First-principles data

C4 Ca1 N4 Se4 Zn1 (P1) by r2SCAN => ΔEf -0.08 eV per atom
Pt1 Y1 (Cmcm) by r2SCAN => density ρ 10.66 g/cm3, energy relative to competing phases 10 meV atom⁻¹, N(EF) 0.68 per eV per atom